formula; space group; system; functional; remark; result
Sc4RhGa3; P4/mmm; (110) surface, 11.6 Å film; HSE06; -; workfunction 4.01 eV
(110)-oriented Zr4NiZn3 surface; P4/mmm, No. 123; thickness t = 11.5 Å; LDA; -; workfunction 4.19 eV
platinum(IV) sulfide; R-3m, No. 166; two-dimensional (2D) nanosheet, 2-layer-thick film; SCAN; doubtful; electron band mass 0.52 m_0
(010)-oriented MgHg2Te3 surface; Imm2, No. 44; thickness t = 13.8 Å; HSE06; -; "avg. NN distance r_NN 2.787 Å; z_max − z_min of the slab's atomic positions 11.88 Å; minimum interatomic distance 2.769 Å"
zinc-blende magnesium selenide; -; -; HSE06; -; volume 26.4 A^3/atom
(110)-oriented V3Cr2Ru surface; P4/mmm, No. 123; thickness t = 4.1 Å; HSE06; -; calculated energy band gap 0.00 eV
NaMnSi2O6; C2/c; neutral Na vacancy, 40-atom cell; HSE06; -; "mean outward NN displacement Δr around the defect 0.090 Å; maximum host-atom displacement Δr_max 0.244 Å"
A15 tungsten; -; Ag substitutional (Ag_{W}) (14-fold site), 6.25% Ag substitution; PBEsol; -; average DOS within approximately ±0.4 eV of the Fermi level 0.528 states/eV per atom
(110)-oriented Pd2Au2Cu surface; C2/m, No. 12; thickness t = 10.6 Å; HSE06; -; average DOS within approximately ±0.2 eV of the Fermi level 0.312 states/eV per atom
Ge2Si3C2; Cm, No. 8; neutral Ge-site vacancy (V_{Ge}) (site 3 of 4), 42-atom supercell, elemental reference states; PET-OMat-S (machine-learned potential); -; defect formation enthalpy ΔH_f 4.13 eV
HfNb4C3; P63/mmc, No. 194; N incorporated on the C sublattice (N_{C}) (site 2 of 2), 16.7% N substitution; LDA; -; average DOS within approximately ±0.4 eV of the Fermi level 0.585 states/eV per atom
(110)-oriented Rb2PbO3 surface; Pnma, No. 62; thickness t = 7.9 Å; HSE03; doubtful: it includes the strain energy of another functional's geometry; specific surface energy 0.31 J m⁻²
(10-11)-oriented Ta7Ir6 surface; R-3m, No. 166; thickness t = 8.9 Å; r2SCAN+SOC; -; average DOS within approximately ±0.2 eV of the Fermi level 0.911 states/eV per atom
Co5Pt7; Cm; Ni substituting for Co (site 4 of 5), 1 in 15; r2SCAN; -; substitution energy E_sub 0.12 eV
Pd2Sn; P-62m; (10-10) surface, 19.2 Å film; r2SCAN; -; "avg. NN distance r_NN 2.685 Å; z_max − z_min of the slab's atomic positions 17.31 Å; minimum interatomic distance 2.617 Å"
ordered Hf0.5Zr0.5SSe; Cm, No. 8; two-dimensional (2D) nanosheet, 3-layer-thick film; r2SCAN+D3(BJ); doubtful; VBM depth below vacuum 6.13 eV
Pd6Bi5AsSb2; P1; middle pair; PBEsol; doubtful: the cells may differ in a second way, such as a distortion that only some of them made, so their differences needn't come from the stated change; energy of the pair relative to the two isolated defects -0.178 eV
TiTaCo2; P4/mmm; -; EAM (force field); -; volume 14.0 A^3/atom
V15Al; Pm-3m, No. 221; neutral vanadium-site vacancy (v_{V}) (site 3 of 4), 32-site supercell; r2SCAN+rVV10; -; average DOS within approximately ±0.4 eV of the Fermi level 1.312 states/eV per atom
ordered Hf0.25Zr0.75PdCuIn; P-43m, No. 215; -; PET-MAD-S 1.6 (machine-learned potential); -; compression modulus 129 GPa
HfSn2Se6; P-3m1, No. 164; neutral Se-site vacancy (V_{Se}) (site 1 of 3), 36-atom supercell, elemental reference states; PET-OMat-S+D3(BJ) (machine-learned potential); -; defect formation enthalpy ΔH_f 3.70 eV
CaPd4Al6; P-6m2, No. 187; neutral antisite Pd on the Al sublattice (Pd_{Al}) (12-fold site), 33-atom supercell, elemental reference states; SevenNet-0 (machine-learned potential); -; defect formation enthalpy ΔH_f 0.05 eV
ordered Ga3.5Al0.5N3P; P3m1, No. 156; S incorporated on the P sublattice (S_{P}) (next to 1 Al and 3 Ga), 1 in every 8 substituted; PET-OMAD-S (machine-learned potential); -; substitution energy E_sub -0.93 eV
V2W; P-3m1; (10-10) surface, 14.7 Å film; r2SCAN; -; "avg. NN distance r_NN 2.516 Å; z_max − z_min of the slab's atomic positions 13.16 Å; minimum interatomic distance 2.361 Å"